DFT results

| Crystal | Symmetry | System | Method | Elastic constant C33 [GPa] | Elastic constant C44 [GPa] | Poisson's ratio (Voigt–Reuss–Hill average) | Aggregate compressional wave velocity VP [km/s] | Aggregate shear-wave velocity VS [km/s] | ΘD (elastic) [K] |
|---|---|---|---|---|---|---|---|---|---|
| AuPt5 | P-62m, hexagonal | on the lattice of Pt5Cu | GGA-PBEsol | 507.4 | 48.96 | 0.407 | 4.455 | 1.767 | 243.9 |